{"compound": "Bi_Mo point defect in suspended monolayer 2H-MoSe2", "method": "hybrid DFT (HSE06)", "remark": "not checked against measurements", "formation energy when neutral (from solid Bi and bcc Mo) [eV]": 5.65}
{"compound": "Fe adatom on a freestanding h-BN monolayer", "method": "r2SCAN+rVV10", "remark": "not checked against measurements", "neutral defect formation energy referenced to bcc Fe [eV]": 4.48}
{"compound": "Si on S's site in free-standing monolayer 1T-PtS2", "method": "rev-vdW-DF2", "remark": "the same atoms are lower as another defect; a lower bound, as the guest's own compounds aren't counted; not checked against measurements", "formation energy of the neutral defect under Pt-rich conditions, with μ_Si referenced to diamond-structure Si [eV]": 0.77, "formation energy of the neutral defect under S-rich conditions, with μ_Si referenced to diamond-structure Si [eV]": 1.27}
{"compound": "Zn on In's site beside a vacancy of Se in free-standing monolayer InSe", "method": "rev-vdW-DF2", "remark": "not checked against measurements", "formation energy when neutral (from hcp Zn, solid In and solid Se) [eV]": 2.37}
{"compound": "Hf-substitutional Co in freestanding ML 1T-HfSe2", "method": "rev-vdW-DF2", "remark": "depends on the cell's size; a carrier spreads over the cell; not checked against measurements", "formation energy when neutral (from hcp Co and hcp Hf) [eV]": 4.10}